When a Cr atom occupying a Mg lattice site in ordered MgTe0.5Se0.5 [Cm] (Wyckoff site 2a, x = 0.23, y = 0, z = 0.74) is calculated with r2SCAN+rVV10 with HSE06 band edges, the emission width at 300 K (hole capture at charge -1) is 0.30 eV.
When a native Lu interstitial in Lu2 O11 Ti4 [C2/c] is calculated with r2SCAN with HSE06 band edges (remark: further charges may be stable), the unpaired electrons (charge +3) is 0.00 and the unpaired electrons (charge +2) is 1.